## AgZr2Sn (I4/mmm)
r2SCAN+SOC results
volume: 20.9 Å³/atom

## AgPbP (silver lead phosphide) (R3m)
GGA-PBEsol results
elastic constant C33: 177.1 GPa
elastic constant C44: 3.29 GPa
Poisson's ratio (Hill average): 0.354